We ran r2SCAN+SOC on Ba2Ag (I4/mmm) (remark: doubtful: it includes the strain energy of another functional's geometry) and found that its E_form is -0.18 eV per atom.
When MgSnS3 (Pnma, no. 62) is calculated with PBEsol, the lowest zone-center optical phonon frequency (negative if imaginary) is -105.3 cm⁻¹.